DFT results

The band of the symmetric C-H stretch of CH2 bonded to C and N (mixed with the symmetric C-H stretch of CH3 bonded to C; one mode per cell) at the reacting site after the step O-H* + SiMe3(NEt2) → O-SiMe2(NEt2)* + CH4 on α-cristobalite SiO2(101) with 4.9 single silanols per nm² (1.6 nm² cell) was studied in GGA-PBEsol (remark: such values missed their lab check in r2SCAN+rVV10; the product may have lower forms), where its harmonic wavenumber equals 2959 cm-1.